Calculated properties

r²SCAN+rVV10 gives Ca3AsCl3 (Pm-3m) an electric field gradient asymmetry η at the chlorine nucleus of 0.00, a Cl NQCC (absolute value) of 10.0 MHz and a highest Cl NQR frequency of 5.01 MHz. r²SCAN+U predicts that K4CaMn3F12 (potassium calcium manganese fluoride) (Im-3m) has an electric field gradient asymmetry η at the manganese nucleus of 0.00, a Mn NQCC (absolute value) of 15.0 MHz and a highest Mn NQR frequency of 4.49 MHz. DFT-r2SCAN predicts that intermetallic Ca2CuZn (P4/mmm) has an electric field gradient asymmetry η at the zinc nucleus of 0.00, a Zn NQCC (absolute value) of 0.814 MHz and a highest Zn NQR frequency of 0.244 MHz.